BaCa4Te5 in #12
functional: r2SCAN+rVV10
highest phonon frequency: 214 cm-1
highest longitudinal phonon frequency at gamma: 213 cm-1
mean phonon frequency: 115 cm-1
Debye temperature of the mean phonon frequency: 222 K
widest phonon gap: 0 cm-1
zero point energy: 21.5 meV/atom